formula  space group  case  functional  remark  lowest zone-center optical phonon frequency (negative if imaginary) [cm^-1]
Ir2PdGa3  P4/mmm, no. 123  -  PBEsol  -  53.61
Hf2SnS3Se3  P3m1, no. 156  -1.5% biaxial strain in the (0001) plane  rVV10  -  18.75
MoSi2-type Ti2Pd  I4/mmm, no. 139  -2.25% uniaxial strain along [100], other dimensions held  PBEsol  -  164.0
Fe2CoSn3  Cmmm, no. 65  -  PBEsol  -  86.42
Sn2F3Cl  Cmcm, no. 63  -  PET-MAD-S 1.6 (machine-learned potential)  -  -56.00
Pd2Ag2Zn  I4/mmm, no. 139  -  r2SCAN  -  84.73
SiRu2O6  P-31m, no. 162  -  HSE06  doubtful  -910.5
ordered In0.5Ga0.5S  C2/c, no. 15  -  MACE-MPA-0 (machine-learned potential)  -  31.91